Calculated properties

crystal & symmetry & system & functional & titanium–oxygen distance for the 2 closest oxygen neighbors [Å] & d(Ti–O) for the 3rd–6th nearest O atoms [Å] \\
\hline
MgO & Fm-3m & Ti on Mg's site, charge +1, 1 unpaired electron & DFT-PBEsol & 2.02 & 2.09 \\